Computed values

When methoxo(methyl)bis(methylcyclopentadienyl)hafnium adsorbed on a full inhibitor layer of (dimethylamino)trimethylsilane (bound by SiMe3(NMe2) + H* → SiC3H9* + C2H7N; 2.8 per nm²) on amorphous SiO2 with 4.1 OH/nm² (1.45 nm² surface unit cell) is calculated with ωB97M-V//r2SCAN+rVV10 (remark: not checked against measurements; one patch of a glass that a learned potential made; the slab has a lower form), the molecular E_ads, negative for exothermic adsorption is -0.84 eV.